Computed values

HISS predicts that a Si dangling bond (backed by three Si, a centre of the Pb family) near the interface of SiO2 on Si(111) (0.9 Å into the Si from interface 2, Fermi level at the VBM of Si, against H2 molecules) (remark: one site in one model; not checked against measurements) has an E^f (q = +1), H-passivated site as reference of 1.06 eV, an E^f (q = 0), H-passivated site as reference of 1.25 eV and an E^f (q = -1), H-passivated site as reference of 2.52 eV.
HSE06 hybrid DFT predicts that a Si dangling bond (backed by three N) near the interface of SiO2 on Si3N4 (model 2) (5.4 Å into the amorphous Si3N4 from interface 1, Fermi level at the VBM of amorphous Si3N4, against H2 molecules) (remark: one site in one model; not checked against measurements) has an E^f (q = +1), H-passivated site as reference of -0.41 eV and an E^f (q = 0), H-passivated site as reference of 1.40 eV.